When rock-salt sodium bromide (Fm3̄m) is calculated with PET-OMAD-S (machine-learned potential), the isotropic shear modulus μ (Hill approximation) is 12.31 GPa, the Young's modulus E in the Hill approximation is 30.83 GPa, the C11 is 44.69 GPa, the C12 is 8.74 GPa, the C44 is 9.52 GPa and the Poisson's ratio νH in the Hill approximation is 0.252. Experimentally, it has a shear modulus of 11.4 GPa, a Young's modulus of 30 GPa (polycrystal, 298 K), a C11 of 38.7 GPa (rock-salt, single crystal, 293 K), a C12 of 9.86 GPa (NaCl type, single crystal, 4.2 K), a C44 of 9.7 GPa (rock-salt, single crystal, 293 K) and a Poisson's ratio of 0.26.
We ran RPA@r2SCAN on RhAuS₂ (R3̄m) and found that its E_form is -0.5 eV/atom.
We ran v2-sregTM on Sr₂NBr (strontium nitride bromide) (R3m) and found that its conduction-band effective mass is 0.27 m_e.
When Rb4HI3 (Pm-3m) is calculated with r2SCAN, the atomic volume is 48 A^3/atom.
We ran LDA on Mo₂W₂S₇Se (P3m1) and found that its harmonic mean of the directional hole effective masses is 0.982 m_e.
When GaB₂ (P6/mmm) is calculated with r2SCAN, the a-axis length is 3.054 Å, the cell parameter along the c axis is 3.474 Å, the density is 5.405 g/cm^3, the mean nearest-neighbor separation is 2.001 Å and the Ga–neighbour distance averaged over the 12 closest atoms is 2.475 Å.
When ZnRu₂V (P4/mmm) (at 16 GPa) is calculated with M06-SX, the DOS within ~0.2 eV of EF is 0.277 states/eV per atom and the Fermi-surface average of vF is 7.067 10⁵ m/s.
We ran HSE06+D3 on SiH₃Br (monobromosilane) (Cmc2₁) (at 4 GPa) and found that its calculated E_gap is 5.5 eV.